Simulation summary

Task: estimate the N12 result for CoGeLaN in P4/nmm, No. 129.
Answer: formation enthalpy -0.9 eV atom⁻¹

Q: What does MS2 give for Ag₃KLiNaP₂ in R3m, No. 160 (remark: doubtful: it includes the strain energy of another functional's geometry)?
A: The formation enthalpy is -0.3 eV atom⁻¹.

Q: What does DFT-HSE06 give for Br₂Cl₄Na₂Te in I4/mmm, No. 139?
A: The formation enthalpy is -1.0 eV atom⁻¹.

Task: estimate the r²SCAN+D3(BJ) result for Ba₂Br₆Sr in P6̄2m, No. 189.
Answer: formation enthalpy -2.7 eV atom⁻¹

Q: What does PET-OMat-S (machine-learned potential) give for CuMo₈ in I4/mmm, No. 139?
A: The formation enthalpy is 0.1 eV atom⁻¹.

Q: What does DFT-r2SCAN give for Mn5HgSe3Te3 in P3m1 (remark: doubtful: it includes the strain energy of another functional's geometry)?
A: The formation enthalpy is -0.6 eV atom⁻¹.

Q: What does PET-OMat-S (machine-learned potential) give for AlBIr₂ in Cmcm, No. 63?
A: The formation enthalpy is -0.5 eV atom⁻¹.

Task: estimate the DFT-PBEsol result for PbWF6 in R-3.
Answer: formation enthalpy -2.3 eV atom⁻¹